First-principles data

Compound & Space group & System & Method & Remark & Result & measured \\
\hline
LaIrIn5 & P4/mmm & - & DFT-r2SCAN & - & average linear CTE at 1000 K 13.1 10⁻⁶/K; average linear CTE at 1300 K 13.1 10⁻⁶/K & - \\
Cs5Nb2S4Cl9 & Immm & - & r2SCAN+SOC & - & S$_{undoped}$(900 K) with DOS scattering 409 μV K⁻¹ & - \\
FeSi4P4 & P1 & - & DFT-r2SCAN & - & thermal expansion contribution to the band gap temperature coefficient at 300 K 0.00 meV/K; band gap shift due to zero-point lattice expansion -2 meV; ΔE$_g$(300 K) from thermal expansion (incl. zero-point) -1 meV & - \\
KNd$_2$NbO$_6$ & #12 & - & DFT-r2SCAN & - & rms displacement u$_{rms}$ of K along [100] at T = 298 K 0.094 Å; root-mean-square displacement of potassium atoms along b at 298 K 0.104 Å; √⟨u_c²⟩ of K at 298 K 0.115 Å; rms displacement u$_{rms}$ of Nd along [100] at T = 298 K 0.068 Å; root-mean-square displacement of neodymium atoms along b at 298 K 0.066 Å; √⟨u_c²⟩ of Nd at 298 K 0.070 Å & - \\
CoRh$_2$TiO$_6$ & #146 & - & r2SCAN+U & without LO-TO splitting & ω$_{max}$(Γ) 656 cm⁻¹ & - \\
LiSb2F7 & Pnma & - & r2SCAN+rVV10 & - & phonon contribution to the Helmholtz free energy (T = 50 K) 48 meV per atom; phonon contribution to the Helmholtz free energy (T = 100 K) 45 meV per atom; phonon contribution to the Helmholtz free energy (T = 200 K) 30 meV per atom; phonon contribution to the Helmholtz free energy (T = 298 K) 7 meV per atom; phonon contribution to the Helmholtz free energy (T = 600 K) -105 meV per atom; phonon contribution to the Helmholtz free energy (T = 1000 K) -311 meV per atom & - \\
SrLaAl$_3$O$_7$ & #35 & - & DFT-r2SCAN & - & theoretical smallest direct gap 5.28 eV & - \\
BaAg$_2$SnSeS$_3$ & #1 & - & r2SCAN and r2SCAN+rVV10 & - & static dielectric constant ε$_0$ 12.0 & - \\
Ag6ZrF12 & R-3 & - & DFT-r2SCAN & - & average volume per atom 15.3 Å3/atom & - \\
ZnSn$_2$F$_6$ & #14 & CB electrons & r2SCAN+SOC & - & thermopower at 600 K for a doping level of 1e+18 cm⁻³ -684 μV K⁻¹; thermopower at 600 K for a doping level of 1e+19 cm⁻³ -486 μV K⁻¹; thermopower at 600 K for a doping level of 1e+20 cm⁻³ -291 μV K⁻¹; thermopower at 600 K for a doping level of 1e+21 cm⁻³ -117 μV K⁻¹ & - \\
La$_3$TaO$_7$ & #2 & CB electrons & r2SCAN+SOC & - & thermopower at 900 K for a doping level of 1e+18 cm⁻³ -739 μV K⁻¹; thermopower at 900 K for a doping level of 1e+19 cm⁻³ -540 μV K⁻¹; thermopower at 900 K for a doping level of 1e+20 cm⁻³ -342 μV K⁻¹; thermopower at 900 K for a doping level of 1e+21 cm⁻³ -144 μV K⁻¹ & - \\
hafnium nickel stannide half-Heusler & - & - & DFT-r2SCAN & - & average phonon frequency of the Hf atoms 126 cm⁻¹; average phonon frequency of the Ni atoms 211 cm⁻¹; average phonon frequency of the Sn atoms 154 cm⁻¹ & - \\
SrMoO$_4$ (strontium molybdate(VI)) & #14 & - & DFT-r2SCAN & - & E$_{form}$ -2.72 eV atom⁻¹ & SrMoO4 (I41/a): formation enthalpy -370 kcal/mol, or -2.67 eV/atom (298 K) \\
hexagonal barium dibromide & - & CB electrons & r2SCAN+SOC & - & thermopower at 300 K for a doping level of 1e+18 cm⁻³ -422 μV K⁻¹; thermopower at 300 K for a doping level of 1e+19 cm⁻³ -230 μV K⁻¹; thermopower at 300 K for a doping level of 1e+20 cm⁻³ -78 μV K⁻¹ & - \\
SmMg2H7 & P41212 & - & DFT-r2SCAN & - & strongest infrared line wavenumber 564 cm⁻¹; intensity of the strongest infrared line 6386 km/mol; ΣI_IR 26784 km/mol; highest LO frequency of the IR-active modes 1372 cm⁻¹ & - \\
TiGeO$_4$ & #119 & CB electrons & r2SCAN+SOC & - & (PF/τ)_max (300 K) 12 ×10¹⁰ W/(m K² s); (PF/τ)_max (600 K) 23 ×10¹⁰ W/(m K² s); (PF/τ)_max (900 K) 33 ×10¹⁰ W/(m K² s) & - \\